[DFT-r2SCAN] monoclinic Ca2CuO6Ta (P21/c, No. 14): net magnetization = 0.00 Bohr magnetons per atom
[r2SCAN+rVV10] orthorhombic bismuth (Bi) (Cmce, No. 64): net magnetization = 0.00 Bohr magnetons per atom
[r2SCAN+rVV10] monoclinic Bi3Sb5Se9Te3 (P21/m, No. 11): net magnetization = 0.00 Bohr magnetons per atom
[DFT-r2SCAN] DyFe6Ga6 (Immm) (remark: 4f moments left out): net magnetization = 1.01 Bohr magnetons per atom
[DFT-r2SCAN] monoclinic Fe5O15Ta3 (C2/c, No. 15): net magnetization = 0.00 Bohr magnetons per atom
[DFT-r2SCAN] monoclinic Al5Mn8V11 (C2/m, No. 12): net magnetization = 0.63 Bohr magnetons per atom
[DFT-r2SCAN] cubic Cr6GaGe (Pm-3, No. 200): net magnetization = 0.00 Bohr magnetons per atom
[DFT-r2SCAN] rhombohedral Bi2IrO6 (R3, No. 146): net magnetization = 0.00 Bohr magnetons per atom
[DFT-r2SCAN] Zr3Ti2Mn3 (P6mm) (remark: the magnetic order is undecided): net magnetization = 0.11 Bohr magnetons per atom
[DFT-r2SCAN] hexagonal Ga2Mo3N6 (P63/mcm, No. 193): net magnetization = 0.00 Bohr magnetons per atom
[r2SCAN+rVV10] monoclinic Al2O6SnZn (P21, No. 4): net magnetization = 0.00 Bohr magnetons per atom
[DFT-HSE06] monoclinic CdNNa21O37Zr12 (Pm, No. 6): net magnetization = 0.00 Bohr magnetons per atom
[DFT-r2SCAN] orthorhombic Cu2InLaO5 (Pna21, No. 33): net magnetization = 0.00 Bohr magnetons per atom
[DFT-r2SCAN] TiFeGa (Pnma): net magnetization = 0.58 Bohr magnetons per atom
[DFT-r2SCAN] tetragonal GaMn2Po (I4/mmm, No. 139): net magnetization = 0.00 Bohr magnetons per atom
[r2SCANh] monoclinic antimony pentoxide (Sb2O5) (C2/c, No. 15): net magnetization = 0.00 Bohr magnetons per atom
[r2SCAN+rVV10] orthorhombic S5Sb2Si (P21212, No. 18): net magnetization = 0.00 Bohr magnetons per atom
[DFT-r2SCAN] rhombohedral Ge2Sn2Te3 (R-3m, No. 166): net magnetization = 0.00 Bohr magnetons per atom
[DFT-r2SCAN] Cu3Ti2TaO8 (P2/m): net magnetization = 0.00 Bohr magnetons per atom
[r2SCAN+rVV10] β-Sn (I41/amd): net magnetization = 0.00 Bohr magnetons per atom
[r2SCAN+U] CuGaO(AsO4) (Pnma): net magnetization = 0.00 Bohr magnetons per atom
[DFT-r2SCAN] hexagonal N2ZnZr (P63mc, No. 186): net magnetization = 0.00 Bohr magnetons per atom
[r2SCAN+rVV10] RhInSb2 (Cmce): net magnetization = 0.00 Bohr magnetons per atom
[DFT-r2SCAN] orthorhombic CuGa3O5 (Pnma, No. 62): net magnetization = 0.00 Bohr magnetons per atom